Within r²SCAN+rVV10, tetragonal Ag₂MgInTe₄ (space group I4̄, no. 82) is found to have an Ag 4d partial density of states at the Fermi level per eV per Ag atom of 0.36, an In 5s partial density of states at the Fermi level per eV per In atom of 0.011, an In 5p partial density of states at the Fermi level per eV per In atom of 0.056, a Te 5s partial density of states at the Fermi level per eV per Te atom of 0.007 and a Te 5p partial density of states at the Fermi level per eV per Te atom of 0.93.

monoclinic La₆Sb₂TeSe₃ (space group C2/m, no. 12) was studied in r²SCAN+rVV10, where its La 5d partial density of states at the Fermi level per eV per La atom equals 0.63, its La 4f partial density of states at the Fermi level per eV per La atom equals 0.14, its Sb 5s partial density of states at the Fermi level per eV per Sb atom equals 0.002, its Sb 5p partial density of states at the Fermi level per eV per Sb atom equals 0.10, its Te 5s partial density of states at the Fermi level per eV per Te atom equals 0.002 and its Te 5p partial density of states at the Fermi level per eV per Te atom equals 0.058.

Within r²SCAN, tetragonal Ti₉ZnGa₂ (space group P4/mmm, no. 123) is found to have a Ti 3d partial density of states at the Fermi level per eV per Ti atom of 1.01, a Zn 3d partial density of states at the Fermi level per eV per Zn atom of 0.019, a Ga 4s partial density of states at the Fermi level per eV per Ga atom of 0.011 and a Ga 4p partial density of states at the Fermi level per eV per Ga atom of 0.16.

Within r²SCAN, tetragonal SrPdAgSn₂ (space group I4̄m2, no. 119) is found to have a Sr 4d partial density of states at the Fermi level per eV per Sr atom of 0.47, a Pd 4d partial density of states at the Fermi level per eV per Pd atom of 0.31, an Ag 4d partial density of states at the Fermi level per eV per Ag atom of 0.079, a Sn 5s partial density of states at the Fermi level per eV per Sn atom of 0.052 and a Sn 5p partial density of states at the Fermi level per eV per Sn atom of 0.54.

Within r²SCAN, Zr12In3Ga (space group P4/mmm) is found to have a Zr 4d partial density of states at the Fermi level per eV per Zr atom of 0.77, an In 5s partial density of states at the Fermi level per eV per In atom of 0.013, an In 5p partial density of states at the Fermi level per eV per In atom of 0.20, a Ga 4s partial density of states at the Fermi level per eV per Ga atom of 0.015 and a Ga 4p partial density of states at the Fermi level per eV per Ga atom of 0.20.

Within r²SCAN+rVV10, rhombohedral Na₃Pu₃SnSe₈ (space group R3̄m, no. 166) is found to have a Pu 6d partial density of states at the Fermi level per eV per Pu atom of 0.073, a Pu 5f partial density of states at the Fermi level per eV per Pu atom of 1.84, a Sn 5s partial density of states at the Fermi level per eV per Sn atom of 0.19, a Sn 5p partial density of states at the Fermi level per eV per Sn atom of 0.012 and a Se 4p partial density of states at the Fermi level per eV per Se atom of 0.048.

cubic NiRuP (space group F4̄3m, no. 216) was studied in r²SCAN, where its Ni 3d partial density of states at the Fermi level per eV per Ni atom equals 0.34, its Ru 4d partial density of states at the Fermi level per eV per Ru atom equals 0.63 and its P 3p partial density of states at the Fermi level per eV per P atom equals 0.12.

hexagonal MgNi₃B₂ (space group P6₄22, no. 181) was studied in r²SCAN, where its Ni 3d partial density of states at the Fermi level per eV per Ni atom equals 0.29 and its B 2p partial density of states at the Fermi level per eV per B atom equals 0.12.

tetragonal Sr₂AgSn₈ (space group P4/mmm, no. 123) was studied in r²SCAN, where its Sr 4d partial density of states at the Fermi level per eV per Sr atom equals 0.28, its Ag 4d partial density of states at the Fermi level per eV per Ag atom equals 0.11, its Sn 5s partial density of states at the Fermi level per eV per Sn atom equals 0.084 and its Sn 5p partial density of states at the Fermi level per eV per Sn atom equals 0.44.

hexagonal Y₂CoAl₃ (space group P6₃/mmc, no. 194) was studied in r²SCAN, where its Y 4d partial density of states at the Fermi level per eV per Y atom equals 0.71, its Co 3d partial density of states at the Fermi level per eV per Co atom equals 0.58 and its Al 3p partial density of states at the Fermi level per eV per Al atom equals 0.20.

ZrNi5Zn7 (space group Imm2) was studied in r²SCAN, where its Zr 4d partial density of states at the Fermi level per eV per Zr atom equals 1.59, its Ni 3d partial density of states at the Fermi level per eV per Ni atom equals 0.60 and its Zn 3d partial density of states at the Fermi level per eV per Zn atom equals 0.013.

Within r²SCAN, monoclinic NiCuAu (space group C2/m, no. 12) is found to have a Ni 3d partial density of states at the Fermi level per eV per Ni atom of 0.82, a Cu 3d partial density of states at the Fermi level per eV per Cu atom of 0.11 and an Au 5d partial density of states at the Fermi level per eV per Au atom of 0.10.

Within r²SCAN, Ti2TaCo (space group P4/mmm) is found to have a Ti 3d partial density of states at the Fermi level per eV per Ti atom of 0.98, a Ta 5d partial density of states at the Fermi level per eV per Ta atom of 0.52 and a Co 3d partial density of states at the Fermi level per eV per Co atom of 0.25.

monoclinic Ni₇Ir₃ (space group C2/m, no. 12) was studied in r²SCAN, where its Ni 3d partial density of states at the Fermi level per eV per Ni atom equals 1.17 and its Ir 5d partial density of states at the Fermi level per eV per Ir atom equals 1.09.

triclinic Ag₃Zn₄Al₄ (space group P1̄, no. 2) was studied in r²SCAN, where its Ag 4d partial density of states at the Fermi level per eV per Ag atom equals 0.062, its Zn 3d partial density of states at the Fermi level per eV per Zn atom equals 0.010 and its Al 3p partial density of states at the Fermi level per eV per Al atom equals 0.30.

Within r²SCAN, tetragonal YTiZn₂ (space group P4/mmm, no. 123) is found to have an Y 4d partial density of states at the Fermi level per eV per Y atom of 0.59, a Ti 3d partial density of states at the Fermi level per eV per Ti atom of 0.79 and a Zn 3d partial density of states at the Fermi level per eV per Zn atom of 0.009.